Calculated properties

r²SCAN molecular dynamics run on (110)-oriented Si slab terminated with one H per top atom and then given 7.2 F-for-H substitutions per nm², recoil ejection of F from the surface, kick along the outward normal to the F atom, which has 1 F-Si bond to the surface and lies 0.03 Å below the highest atom, 1.25 nm² cell at 0 K (remark: this method missed its lab check on differences between elements' cohesive energies; from the kinematics of one elastic head-on hit from behind, so not a sputtering threshold) finished: minimum He ion energy to give the threshold recoil = 12.3 eV, minimum Ne ion energy to give the threshold recoil = 7.10 eV, minimum Ar ion energy to give the threshold recoil = 8.12 eV, minimum Kr ion energy to give the threshold recoil = 11.8 eV, minimum Xe ion energy to give the threshold recoil = 16.1 eV, minimum electron energy to give the threshold recoil = 58.2 keV
r²SCAN molecular dynamics run on initially clean Mo(100) with 5.1 S atoms added per nm², recoil ejection of S from the surface, kick along the outward normal to the S atom, which has 5 S-Mo bonds to the surface and is outermost, 0.79 nm² cell at 0 K (remark: this method missed its lab check on differences between elements' cohesive energies; from the kinematics of one elastic head-on hit from behind, so not a sputtering threshold) finished: minimum He ion energy to give the threshold recoil = 18.3 eV, minimum Ne ion energy to give the threshold recoil = 7.63 eV, minimum Ar ion energy to give the threshold recoil = 7.32 eV, minimum Kr ion energy to give the threshold recoil = 9.03 eV, minimum Xe ion energy to give the threshold recoil = 11.5 eV, minimum electron energy to give the threshold recoil = 96.5 keV
r²SCAN molecular dynamics run on initially clean Al(111) with 21.8 F atoms added per nm², recoil ejection of F from the surface, kick along the outward normal to the F atom, which has 2 F-Al bonds to the surface and is outermost, 0.83 nm² cell at 0 K (remark: this method missed its lab check on differences between elements' cohesive energies; the fragment may still share charge with the slab where its flight was stopped; from the kinematics of one elastic head-on hit from behind, so not a sputtering threshold) finished: minimum He ion energy to give the threshold recoil = 16.7 eV, minimum Ne ion energy to give the threshold recoil = 9.61 eV, minimum Ar ion energy to give the threshold recoil = 11.0 eV, minimum Kr ion energy to give the threshold recoil = 15.9 eV, minimum Xe ion energy to give the threshold recoil = 21.7 eV, minimum electron energy to give the threshold recoil = 77.3 keV